We ran r2SCAN+rVV10 on a surface Ga atom (bonded to 3 N, and to F of the adsorbate; 0.1 Å below the adsorbate-free surface's top heavy atom) beside intact adsorbed MoF6 on clean GaN(10-10) surface (1.01 nm⁻² coverage) and found that its distance from Ga to its nearest bonded N neighbour is 1.84 angstrom, its d_max(Ga–N) is 1.94 angstrom and its Ga–F bond length to the adsorbate is 1.95 angstrom.